compound	space group	system	method	result	experiment
wurtzite ZnTe	P63mc	+3% biaxial strain in the (11-20) plane, other dimensions held	PBEsol+D3	m$_{e}$* 0.08 mₑ	unstrained ZnTe (cubic (Td), F-43m): electron mass 0.12 m_e (single crystal)
MnRu8Pt2Pd	Amm2	on the lattice of MnFe8Pt2Pd	DFT-PBEsol	mean density of states in a window of roughly ±0.4 eV centred on E$_{F}$ 0.968 states/eV per atom; spin polarization P close to the Fermi level 1.51 %; largest local spin magnetic moment μ$_{spin}$ 1.954 Bohr magnetons	-
N2 Ti1 Zr1	C2, monoclinic	biaxial ε$_{∥}$ = -1.5%, (010) plane	DFT-r2SCAN	mean density of states in a window of roughly ±0.4 eV centred on E$_{F}$ 0.388 states/eV per atom; E(ε) − E(0) 8.353 meV atom⁻¹; mean in-plane stress (negative in compression) -8.591 GPa	-
Co1 Ni1 Pt2	Pmmm, orthorhombic	Pmmm-type order, 17% pairs of dissimilar atoms	EAM (force field)	mean atomic volume 13 Å³/atom	-